First-principles data

r2SCAN predicts that La3Tl5 (Cmcm) has a Drude plasma frequency of 2.27 eV, a root mean square (RMS) electron velocity on the Fermi surface of 3.22 ×10⁵ m/s, a ρ_0λ product of 33.0 ×10⁻¹⁶ Ω m², a lowest free-carrier plasma energy of 2.20 eV, a largest intraband plasma frequency of 2.36 eV and a resistivity scaling figure of merit ρλ for the best axis of 30.7 ×10⁻¹⁶ Ω m². r2SCAN gives PtCu4Ga (P-3m1) a Drude plasma frequency of 7.21 eV, a root mean square (RMS) electron velocity on the Fermi surface of 8.95 ×10⁵ m/s, a ρ_0λ product of 8.59 ×10⁻¹⁶ Ω m², a lowest free-carrier plasma energy of 7.03 eV, a largest intraband plasma frequency of 7.54 eV and a resistivity scaling figure of merit ρλ for the best axis of 8.26 ×10⁻¹⁶ Ω m². r2SCAN gives γ-Ni2Zn11 a Drude plasma frequency of 4.56 eV, a root mean square (RMS) electron velocity on the Fermi surface of 10.4 ×10⁵ m/s and a ρ_0λ product of 25.8 ×10⁻¹⁶ Ω m². r2SCAN gives Sr5In4Ga (P4/mmm) a Drude plasma frequency of 5.35 eV, a root mean square (RMS) electron velocity on the Fermi surface of 8.49 ×10⁵ m/s, a ρ_0λ product of 15.0 ×10⁻¹⁶ Ω m², a lowest free-carrier plasma energy of 5.21 eV, a largest intraband plasma frequency of 5.42 eV and a resistivity scaling figure of merit ρλ for the best axis of 14.2 ×10⁻¹⁶ Ω m². r2SCAN gives Y2RuPt3Al4 (P-4m2) a Drude plasma frequency of 4.16 eV, a root mean square (RMS) electron velocity on the Fermi surface of 4.99 ×10⁵ m/s, a ρ_0λ product of 15.3 ×10⁻¹⁶ Ω m², a lowest free-carrier plasma energy of 3.48 eV, a largest intraband plasma frequency of 4.46 eV and a resistivity scaling figure of merit ρλ for the best axis of 12.9 ×10⁻¹⁶ Ω m². r2SCAN predicts that Y6As2TeS3 (C2/m) has a Drude plasma frequency of 3.20 eV, a root mean square (RMS) electron velocity on the Fermi surface of 5.37 ×10⁵ m/s, a ρ_0λ product of 27.4 ×10⁻¹⁶ Ω m², a lowest free-carrier plasma energy of 2.78 eV, a largest intraband plasma frequency of 3.56 eV and a resistivity scaling figure of merit ρλ for the best axis of 23.0 ×10⁻¹⁶ Ω m². r2SCAN predicts that SrIrPtGe2 (P4/nmm) has a Drude plasma frequency of 4.06 eV, a root mean square (RMS) electron velocity on the Fermi surface of 5.60 ×10⁵ m/s, a ρ_0λ product of 18.1 ×10⁻¹⁶ Ω m², a lowest free-carrier plasma energy of 2.77 eV, a largest intraband plasma frequency of 4.57 eV and a resistivity scaling figure of merit ρλ for the best axis of 14.0 ×10⁻¹⁶ Ω m². r2SCAN gives Sc6Se5 (C2/m) a Drude plasma frequency of 2.25 eV, a root mean square (RMS) electron velocity on the Fermi surface of 2.68 ×10⁵ m/s, a ρ_0λ product of 28.7 ×10⁻¹⁶ Ω m², a lowest free-carrier plasma energy of 2.19 eV, a largest intraband plasma frequency of 2.30 eV and a resistivity scaling figure of merit ρλ for the best axis of 28.3 ×10⁻¹⁶ Ω m². r2SCAN gives Fe5IrPt4 (Pmmm) a Drude plasma frequency of 3.22 eV, a root mean square (RMS) electron velocity on the Fermi surface of 3.73 ×10⁵ m/s, a ρ_0λ product of 19.0 ×10⁻¹⁶ Ω m², a lowest free-carrier plasma energy of 2.38 eV, a largest intraband plasma frequency of 4.35 eV and a resistivity scaling figure of merit ρλ for the best axis of 10.7 ×10⁻¹⁶ Ω m². r2SCAN gives Ag2MnInS4 (I-4) a Drude plasma frequency of 2.10 eV, a root mean square (RMS) electron velocity on the Fermi surface of 2.81 ×10⁵ m/s, a ρ_0λ product of 36.6 ×10⁻¹⁶ Ω m² and a spin polarization of the current of 100 %. r2SCAN gives V2Pd8Zn (C2/m) a Drude plasma frequency of 2.32 eV, a root mean square (RMS) electron velocity on the Fermi surface of 2.07 ×10⁵ m/s, a ρ_0λ product of 20.9 ×10⁻¹⁶ Ω m², a lowest free-carrier plasma energy of 2.09 eV, a largest intraband plasma frequency of 2.49 eV and a resistivity scaling figure of merit ρλ for the best axis of 19.0 ×10⁻¹⁶ Ω m². r2SCAN predicts that YInAl (P-6m2) has a Drude plasma frequency of 4.55 eV, a root mean square (RMS) electron velocity on the Fermi surface of 6.89 ×10⁵ m/s, a ρ_0λ product of 17.6 ×10⁻¹⁶ Ω m², a lowest free-carrier plasma energy of 3.95 eV, a largest intraband plasma frequency of 5.55 eV and a resistivity scaling figure of merit ρλ for the best axis of 13.0 ×10⁻¹⁶ Ω m². r2SCAN gives Sr2Al3 (Fdd2) a Drude plasma frequency of 2.61 eV, a root mean square (RMS) electron velocity on the Fermi surface of 3.25 ×10⁵ m/s, a ρ_0λ product of 26.7 ×10⁻¹⁶ Ω m², a lowest free-carrier plasma energy of 1.93 eV, a largest intraband plasma frequency of 3.54 eV and a resistivity scaling figure of merit ρλ for the best axis of 15.9 ×10⁻¹⁶ Ω m². r2SCAN predicts that Sc3NiRh2Ga3 (P-62m) has a Drude plasma frequency of 3.60 eV, a root mean square (RMS) electron velocity on the Fermi surface of 3.96 ×10⁵ m/s, a ρ_0λ product of 16.9 ×10⁻¹⁶ Ω m², a lowest free-carrier plasma energy of 3.13 eV, a largest intraband plasma frequency of 4.38 eV and a resistivity scaling figure of merit ρλ for the best axis of 13.2 ×10⁻¹⁶ Ω m². r2SCAN predicts that La3Ni9Si2 (Immm) has a Drude plasma frequency of 2.90 eV, a root mean square (RMS) electron velocity on the Fermi surface of 2.82 ×10⁵ m/s, a ρ_0λ product of 17.6 ×10⁻¹⁶ Ω m², a lowest free-carrier plasma energy of 1.84 eV, a largest intraband plasma frequency of 3.58 eV and a resistivity scaling figure of merit ρλ for the best axis of 11.3 ×10⁻¹⁶ Ω m². r2SCAN gives Co5RhPt2 (I4mm) a Drude plasma frequency of 5.23 eV, a root mean square (RMS) electron velocity on the Fermi surface of 5.05 ×10⁵ m/s, a ρ_0λ product of 12.3 ×10⁻¹⁶ Ω m², a lowest free-carrier plasma energy of 5.05 eV, a largest intraband plasma frequency of 5.58 eV and a resistivity scaling figure of merit ρλ for the best axis of 11.2 ×10⁻¹⁶ Ω m². r²SCAN+rVV10 predicts that Y8GeTe4Se3 (R-3m) has a Drude plasma frequency of 3.16 eV, a root mean square (RMS) electron velocity on the Fermi surface of 5.10 ×10⁵ m/s, a ρ_0λ product of 27.2 ×10⁻¹⁶ Ω m², a lowest free-carrier plasma energy of 2.42 eV, a largest intraband plasma frequency of 3.47 eV and a resistivity scaling figure of merit ρλ for the best axis of 23.0 ×10⁻¹⁶ Ω m². r2SCAN gives La3Cu2Zn2As4 (P-3m1) a Drude plasma frequency of 2.98 eV, a root mean square (RMS) electron velocity on the Fermi surface of 3.18 ×10⁵ m/s, a ρ_0λ product of 19.7 ×10⁻¹⁶ Ω m², a lowest free-carrier plasma energy of 1.99 eV, a largest intraband plasma frequency of 3.36 eV and a resistivity scaling figure of merit ρλ for the best axis of 16.3 ×10⁻¹⁶ Ω m². r2SCAN predicts that SrLaAu2 (P4/mmm) has a Drude plasma frequency of 4.85 eV, a root mean square (RMS) electron velocity on the Fermi surface of 5.60 ×10⁵ m/s, a ρ_0λ product of 12.4 ×10⁻¹⁶ Ω m², a lowest free-carrier plasma energy of 4.46 eV, a largest intraband plasma frequency of 5.03 eV and a resistivity scaling figure of merit ρλ for the best axis of 11.8 ×10⁻¹⁶ Ω m². r2SCAN predicts that Sc4InSe6 (Cmcm) has a Drude plasma frequency of 1.83 eV, a root mean square (RMS) electron velocity on the Fermi surface of 3.35 ×10⁵ m/s, a ρ_0λ product of 52.6 ×10⁻¹⁶ Ω m², a lowest free-carrier plasma energy of 0.61 eV, a largest intraband plasma frequency of 2.65 eV and a resistivity scaling figure of merit ρλ for the best axis of 25.8 ×10⁻¹⁶ Ω m². r2SCAN predicts that Ca5Ag2In (I4/mcm) has a Drude plasma frequency of 2.53 eV, a root mean square (RMS) electron velocity on the Fermi surface of 3.52 ×10⁵ m/s, a ρ_0λ product of 29.2 ×10⁻¹⁶ Ω m², a lowest free-carrier plasma energy of 2.48 eV, a largest intraband plasma frequency of 2.61 eV and a resistivity scaling figure of merit ρλ for the best axis of 29.0 ×10⁻¹⁶ Ω m². r2SCAN gives CaNi3AgB (P6/mmm) a Drude plasma frequency of 3.75 eV, a root mean square (RMS) electron velocity on the Fermi surface of 4.97 ×10⁵ m/s, a ρ_0λ product of 18.4 ×10⁻¹⁶ Ω m², a lowest free-carrier plasma energy of 2.76 eV, a largest intraband plasma frequency of 5.20 eV and a resistivity scaling figure of merit ρλ for the best axis of 10.7 ×10⁻¹⁶ Ω m². r2SCAN predicts that Y2ZnGa9 (P4/mmm) has a Drude plasma frequency of 5.25 eV, a root mean square (RMS) electron velocity on the Fermi surface of 8.41 ×10⁵ m/s, a ρ_0λ product of 16.3 ×10⁻¹⁶ Ω m², a lowest free-carrier plasma energy of 4.33 eV, a largest intraband plasma frequency of 5.65 eV and a resistivity scaling figure of merit ρλ for the best axis of 14.7 ×10⁻¹⁶ Ω m². r2SCAN gives NaCuSe3 (C2/c) a Drude plasma frequency of 3.33 eV, a root mean square (RMS) electron velocity on the Fermi surface of 5.82 ×10⁵ m/s, a ρ_0λ product of 28.1 ×10⁻¹⁶ Ω m², a lowest free-carrier plasma energy of 1.61 eV, a largest intraband plasma frequency of 5.02 eV and a resistivity scaling figure of merit ρλ for the best axis of 13.2 ×10⁻¹⁶ Ω m².